Simulation summary

- CF3RbSe [P21/c]: PBEsol heat of formation -1.47 eV/atom
- Ba3O7Ru2 [I4/mmm]: PBEsol heat of formation -2.07 eV/atom